First-principles data

Compound & Case & Method & Remark & Result \\
\hline
bare Ru(0001) & reaction CH3O3S* → CH3O2S* + O* at a full inhibitor layer of methanesulfonic acid (bound by MeSO3H → CH3SO3* + ½ H2; 5.7 per nm²), 1.57 nm² cell & transition-state theory on rev-vdW-DF2//r2SCAN+rVV10 & r2SCAN+rVV10 missed its lab check on layers' densities and losses; faster ways of decomposing weren't searched; the product can fall back, so it assumes a further step that takes 1 s; the products may lie far above their lowest places; with estimated vibrations & log10 of the net rate per site in s⁻¹ at 150 °C, ignoring competing reactions -11.0; log10 of the net rate per site in s⁻¹ at 250 °C, ignoring competing reactions -8.6; log10 of the net rate per site in s⁻¹ at 350 °C, ignoring competing reactions -7.0; log10 of the net rate per site in s⁻¹ at 450 °C, ignoring competing reactions -5.8 \\
bare Cu(111) & reaction [C6H6N]* + RuCpEt(CO)2 → Et* + [C6H6N]Ru(C5H5)(CO)2 (RuCpEt(CO)2 = dicarbonyl(cyclopentadienyl)(ethyl)ruthenium) at a full inhibitor layer of aniline (bound by aniline → C6H6N* + ½ H2; 5.4 per nm²), less one molecule per cell,, 1.48 nm² cell, gas at 10 Pa & transition-state theory on rev-vdW-DF2//r2SCAN+rVV10 & not checked against measurements; a lower path may exist; a surface atom is drawn up, over an unknown barrier; from a constrained structure, not a true saddle; the final products' energy is unknown; with estimated vibrations & log10 of the net rate per site in s⁻¹ at 150 °C, ignoring competing reactions -44.1; log10 of the net rate per site in s⁻¹ at 250 °C, ignoring competing reactions -36.0; log10 of the net rate per site in s⁻¹ at 350 °C, ignoring competing reactions -30.5 \\
pristine TiN(100) & reaction [C4H9S]* + AlHMe2 → Me* + [C4H9S]AlHMe (AlHMe2 = hydridodimethylaluminium) at a full inhibitor layer of butanethiol (bound by BuSH → C4H9S* + ½ H2; 5.6 per nm²), less one molecule per cell,, supercell area 1.78 nm², p_gas = 10 Pa & transition-state theory on r2SCAN+rVV10 & not checked against measurements; from a constrained structure, not a true saddle; other bonds change too; the products lie above the transition state; the reference layer relaxed to a lower form; the top may be a constrained point on the way into the layer; with estimated vibrations & log10 of the net rate per site in s⁻¹ at 150 °C, ignoring competing reactions -4.8; log10 of the net rate per site in s⁻¹ at 250 °C, ignoring competing reactions -4.1; log10 of the net rate per site in s⁻¹ at 350 °C, ignoring competing reactions -3.8 \\
hydroxylated monoclinic HfO2(-111), with 2.3 terminal OH and 2.3 bridging OH per nm² & reaction MoO2Cl2 → MoO2Cl* + Cl* at a full inhibitor layer of butanethiol (bound by BuSH + OH* → C4H9S* + H2O; 3.8 per nm²), 1.31 nm² cell, gas at 10 Pa & transition-state theory on ωB97M-V//r2SCAN+rVV10 & not checked against measurements; from a constrained structure, not a true saddle; in the adsorbed product the ligand only bridges to the surface; the product can fall back, so it assumes a further step that takes 1 s; the top may be a constrained point on the way into the layer; the top of the way in, as none of the reaction's own was located; with estimated vibrations & log10 of the net rate per site in s⁻¹ at 250 °C, ignoring competing reactions -1.7; log10 of the net rate per site in s⁻¹ at 400 °C, ignoring competing reactions -4.2; log10 of the net rate per site in s⁻¹ at 550 °C, ignoring competing reactions -5.8 \\
bare W(110) surface & reaction SiH3(NSi2H6) → SiH2(NSi2H6)* + H* at a full inhibitor layer of butanethiol (bound by BuSH → C4H9S* + ½ H2; 6.1 per nm²), less one molecule per cell,, supercell area 1.48 nm², p_gas = 10 Pa & transition-state theory on rev-vdW-DF2//r2SCAN+rVV10 & not checked against measurements; from a constrained structure, not a true saddle; its electronic state is in doubt; other bonds change too; the reference layer relaxed to a lower form; the top may be a constrained point on the way into the layer; with estimated vibrations & log10 of the net rate per site in s⁻¹ at 150 °C, ignoring competing reactions -1.9; log10 of the net rate per site in s⁻¹ at 250 °C, ignoring competing reactions -1.6; log10 of the net rate per site in s⁻¹ at 350 °C, ignoring competing reactions -1.3 \\
methylated a-SiO2 slab modeling SiOCH, bearing 2.8 Si-CH3 groups and 1.4 OH groups per nm² & reaction O-H* + Si(nBu)(OH)3 → O-Si(nBu)(OH)2* + H2O (Si(nBu)(OH)3 = butyltrihydroxysilane), supercell area 1.45 nm², p_gas = 10 Pa & transition-state theory on HSE06-D3(BJ)//r2SCAN+rVV10 & r2SCAN+rVV10 missed its lab check on sticking probabilities; one patch of a glass that a learned potential made; the slab may have a lower form & log10 of the net rate per site in s⁻¹ at 150 °C, ignoring competing reactions -7.8; log10 of the net rate per site in s⁻¹ at 250 °C, ignoring competing reactions -7.1; log10 of the net rate per site in s⁻¹ at 350 °C, ignoring competing reactions -6.6; log10 of the net rate per site in s⁻¹ at 450 °C, ignoring competing reactions -6.2 \\
amorphous Al2O3 with 7.2 OH/nm² & reaction O-H* + MoO2Cl2 → O-MoO2Cl* + HCl at a full inhibitor layer of (dimethylamino)dimethyl(3,3,3-trifluoropropyl)silane (bound by SiMe2(C2H4CF3)(NMe2) + H* → SiC5H10F3* + C2H7N; 1.8 per nm²), less one molecule per cell,, supercell area 1.11 nm², p_gas = 10 Pa & transition-state theory on ωB97M-V//r2SCAN+rVV10 & not checked against measurements; one patch of a glass that a learned potential made; the slab has a lower form; with estimated vibrations & log10 of the net rate per site in s⁻¹ at 250 °C, ignoring competing reactions 3.6; log10 of the net rate per site in s⁻¹ at 400 °C, ignoring competing reactions 3.1; log10 of the net rate per site in s⁻¹ at 550 °C, ignoring competing reactions 2.5 \\